Calculated properties

Ir(111) surface with a 1/4 ML (2×2) oxygen overlayer in fcc hollow sites, Zn atom (in CH3Zn; bonded to C, and to 3 Ir of the surface) of reacted ZnMe2 (split into CH3Zn (on Ir) and CH3 (on Ir)), coverage 0.98 × 10¹⁴ cm⁻² by PBEsol ΔSCF on r2SCAN+rVV10 geometries (remark: not checked against measurements; other products may be lower) -> core-level Zn 2p3/2 binding-energy shift (relative to Zn bonded to 2 C in gaseous ZnMe2, after adding the adsorbate-free surface's work function) -2.01 eV
organosilicate glass (SiCOH) with two methyl groups to three Si (modelled as Si27C18O45H54), reaction Si-CH3 + NH3 → Si-NH2 + CH4 of one molecule with one Si-CH3 bond, at one 1.84 Å bond picked as typical, with the attacked Si bonded to 3 O and 1 C, and the leaving C to 3 H and 1 Si at angles of 109°, 111° and 113° to the bond, in the product by r2SCAN+rVV10 (remark: the glass is a bond-switching model) -> distance from the attacked Si to the molecule's N 1.69 Å
amorphous SiO2 on β-Ga2O3(010), model's 20 Ga atoms bonded to six O in the β-Ga2O3 in a stack by PBEsol on HSE06 geometries (remark: atoms' shifts narrowly missed their lab check; one small model of the interface) -> mean initial-state Ga 2p binding-energy shift (relative to the mean line inside the β-Ga2O3) -0.19 eV, lowest initial-state Ga 2p binding-energy shift (relative to the mean line inside the β-Ga2O3) -0.94 eV, highest initial-state Ga 2p binding-energy shift (relative to the mean line inside the β-Ga2O3) 0.02 eV
wurtzite AlN in P6$_{3}$mc, no. 186, $\mathrm{As_{N}}$ defect, charge +1, spin 1/2, about C3v symmetry, nucleus: Al with 4 N at 1.90 to 1.91 Å, 3.13 Å from the atom with the most spin by HSE (remark: the isotropic part lacks core polarization) -> isotropic ²⁷Al hyperfine coupling a 4.52 MHz, axial ²⁷Al hyperfine coupling b (A∥ = a + 2b) 0.21 MHz
beta-Ga2O3 in C2/m, N on O's site next to a vacancy of O, charge +2, spin 1/2, on the O site with 4 Ga at a mean 2.01 Å and the O site with 3 Ga at a mean 1.87 Å, about C1 symmetry, nucleus: O with 3 Ga at 1.84 to 1.96 Å, 2.96 Å from the atom with the most spin by PBEsol on HSE06 geometries -> isotropic ¹⁷O hyperfine coupling a -2.78 MHz, axial ¹⁷O hyperfine coupling b (A∥ = a + 2b) -6.18 MHz, quadrupole coupling eQVzz/h of ¹⁷O 5.86 MHz, net spin on the atom (in its Voronoi cell) 0.037 electrons
RhAl in Pm-3m, W on Rh's site at the antiphase boundary on (110), with a shift of 1/2[1-11], after sliding sideways from the ideal structure by PBEsol on r2SCAN geometries (remark: not checked against measurements; the reference site may not be converged; the guest's magnetic state differs between sites; this method finds another magnetic state) -> segregation energy (on the site nearest the fault plane, negative if bound) -0.015 eV
the gas-phase dissociative electron attachment e⁻ + Si2H5(NiPr2) → SiH2(NiPr2) + SiH3⁻, parent molecule: (diisopropylamino)disilane by B2GP-PLYP-D3(BJ)//ωB97X-D3(BJ) (remark: not checked against measurements) -> thermochemical threshold energy at 0 K 1.84 eV
hydrolytic cleavage of Si–H by liquid water in the Si(GeH$_{3}$)(OH)$_{2}$–H cluster representing SiGe, 3 additional explicit water molecules, pure water, associative pathway, not the lowest one found by ωB97M-V/SMD//B3LYP-D4 (remark: this method missed its lab check) -> Gibbs energy barrier at 25 °C (largest rise from the reactants or any minimum reached first) 102.2 kJ/mol
Ta in Im-3m, free-standing 1.81 nm thick (111) film, 19 atomic layers, 300 K, current along [10-1] by RPBE on rescaled r2SCAN geometries (remark: not checked against measurements; functionals differ widely on its moments) -> ballistic conductance per width (Fermi level shifted by -0.2 eV) 18.0 G₀/nm, ballistic conductance per width (Fermi level shifted by -0.1 eV) 16.4 G₀/nm, ballistic conductance per width (Fermi level shifted by +0.1 eV) 14.9 G₀/nm, ballistic conductance per width (Fermi level shifted by +0.2 eV) 13.7 G₀/nm
diamond cubic Si, ($\mathrm{Au_{Si}}$ + $\mathrm{H_{i}}$) complex, charge 0, spin 1, about Cs symmetry, nucleus: Si with 1 H at 1.69 Å, 3 Si at 2.33 to 2.35 Å and 1 Au at 2.55 Å, 2.55 Å from the atom with the most spin by PBEsol on HSE06 geometries (remark: the ground state is unsure; the isotropic part lacks core polarization) -> isotropic ²⁹Si hyperfine coupling a -5.25 MHz, axial ²⁹Si hyperfine coupling b (A∥ = a + 2b) -4.90 MHz
gas-phase DEA channel TiF$_{4}$(thf) + e⁻ → F⁻ + TiF$_{3}$(thf), thf: tetrahydrofuran by PBE0-D3(BJ)//ωB97X-D3(BJ) (remark: not checked against measurements) -> thermochemical threshold energy at 0 K 2.05 eV
Σ99 (557)[1-10] symmetric tilt grain boundary in rock-salt TiN by r²SCAN (remark: not checked against measurements) -> grain boundary energy 2.397 J/m², excess volume per area 0.33 Å
[Ru(H$_{2}$O)$_{6}$]³⁺(aq) + Br⁻(aq) ⇌ [RuBr(H$_{2}$O)$_{5}$]²⁺(aq) + H$_{2}$O by ωB97M-V/SMD//B3LYP-D4 with 12 explicit outer waters (remark: this method missed its lab check; the method's mean absolute error on like measurements is 1.8 log units) -> log10 of the binding constant at 25 °C 1.2, standard Gibbs energy of reaction at 25 °C -7.1 kJ/mol
decomposition of surface-bound (CH$_{3}$)$_{3}$CNH$_{2}$ to surface-bound CH$_{3}$C(CH$_{2}$)(CH$_{3}$)NH$_{2}$ and hydrogen adatom on Rh(111) by harmonic transition-state theory on optB88-vdW//rev-vdW-DF2 (remark: the same calculation in rev-vdW-DF2 missed its lab check on barriers) -> log10 of the forward rate constant in s⁻¹ (200 °C) 5.7, log10 of the forward rate constant in s⁻¹ (300 °C) 6.9, log10 of the forward rate constant in s⁻¹ (400 °C) 7.7, log10 of the backward rate constant in s⁻¹ (300 °C, per site at unit coverages) 7.2, log10 of the reaction probability per collision from the gas (300 °C) 0.0
the gas-phase dissociative electron attachment e⁻ + HfCp(OH)2 → Hf(OH)2⁻ + Cp by r2SCAN-D4//ωB97X-D3(BJ) (remark: not checked against measurements) -> thermochemical threshold energy at 0 K 4.09 eV
Mg_Mo in free-standing monolayer 2H-MoTe$_{2}$ by HSE (remark: the defect holds the carrier little better than the perfect sheet does; a charge is only barely stable; such values missed their lab check) -> transition level above valence band (-1/-2) 1.48 eV, transition level below conduction band (-1/-2) 0.09 eV, transition level relative to the vacuum level (-1/-2) -3.73 eV